Computed values

Task: estimate the BLYP result for the (11-20) ordered In0.5Ga0.5Te surface (R-3m, No. 166) (8.5-Å-thick slab) (remark: doubtful: it includes the strain energy of another functional's geometry).
Answer: γ_surf -0.2 J/m2

Q: What does DFT-PBE give for the (100) Nb2GeSe surface (Imm2, No. 44) (6.9-Å-thick slab)?
A: The γ_surf is 1.8 J/m2.

Q: What does DFT-PBEsol give for the (101) Zr2Fe surface (I4/mcm, No. 140) (4.2-Å-thick slab)?
A: The γ_surf is 1.9 J/m2.

Experimentally, SiO2 (quartz, P3121) has a mean surface energy of 0.78 J/m² (powder).
Task: estimate the DFT-PBEsol result for a (0001)-oriented surface of low quartz (SiO2) (9.2-Å-thick slab).
Answer: γ_surf 2.3 J/m2